When K<sub>2</sub>LiVO<sub>4</sub> in #12 is calculated with r2SCAN, the highest Γ-point phonon frequency without LO–TO splitting is 882 cm-1, the Raman efficiency of the most intense line between 700 and 1400 cm⁻¹ is 64.0 10⁻⁹ per cm and steradian, the area of the most intense Raman band in the 700–1400 cm⁻¹ range as a percentage of the full-spectrum area is 21 % and the total Raman efficiency S<sub>tot</sub> in the 700–1400 cm⁻¹ window without LO lines is 137.7 10⁻⁹ per cm and steradian.
We ran r2SCAN on ScNi4Zn8 in I4/mmm and found that its highest Γ-point phonon frequency without LO–TO splitting is 307 cm-1, its lowest optical phonon frequency is 63 cm-1 and its Sc vibrational wavenumber (in phase with its own images) is 163.9 cm-1.
We ran r2SCAN on Mg<sub>2</sub>Al<sub>3</sub>B<sub>10</sub> in #191 and found that its highest Γ-point phonon frequency without LO–TO splitting is 964 cm-1, its lowest optical phonon frequency is 75 cm-1 and its RMS phonon frequency is 544 cm-1.
We ran r2SCAN on Ca<sub>3</sub>Al<sub>2</sub>O<sub>6</sub> (C3A) in #139 and found that its highest Γ-point phonon frequency without LO–TO splitting is 780 cm-1 and its Raman efficiency of the most intense line between 120 and 400 cm⁻¹ is 9.5 10⁻⁹ per cm and steradian.
We ran r²SCAN+rVV10 on Y<sub>2</sub>O<sub>2</sub>Se (yttrium oxyselenide) in #164 and found that its highest Γ-point phonon frequency without LO–TO splitting is 468 cm-1, its Raman efficiency of the most intense line between 120 and 400 cm⁻¹ is 112.5 10⁻⁹ per cm and steradian, its area of the most intense Raman band in the 120–400 cm⁻¹ range as a percentage of the full-spectrum area is 30 % and its total Raman efficiency S<sub>tot</sub> in the 120–400 cm⁻¹ window without LO lines is 191.7 10⁻⁹ per cm and steradian.
We ran r²SCAN+rVV10 on Ti<sub>2</sub>BN in #63 and found that its highest Γ-point phonon frequency without LO–TO splitting is 804 cm-1 and its phonon frequency ω of the strongest Raman-active mode with 700 < ω < 1400 cm⁻¹ is 804 cm-1.
When CeCr(BO<sub>3</sub>)<sub>2</sub> in #148 is calculated with r²SCAN+U, the highest Γ-point phonon frequency without LO–TO splitting is 1249 cm-1, the ratio of strongest-line to total infrared intensity (I<sub>max</sub>/I<sub>tot</sub>) is 62 %, the band strength A of the most intense infrared absorption is 5990 km/mol per formula unit, the total integrated infrared absorption intensity per unit volume is 88.07 km/mol per Å³ and the ν (strongest IR line) is 1222 cm-1.
When grattarolaite (Fe<sub>3</sub>O<sub>3</sub>(PO<sub>4</sub>)) in #160 is calculated with r²SCAN+U, the highest Γ-point phonon frequency without LO–TO splitting is 1080 cm-1, the ratio of strongest-line to total infrared intensity (I<sub>max</sub>/I<sub>tot</sub>) is 26 %, the band strength A of the most intense infrared absorption is 2916 km/mol per formula unit, the total integrated infrared absorption intensity per unit volume is 87.73 km/mol per Å³ and the ν (strongest IR line) is 1080 cm-1.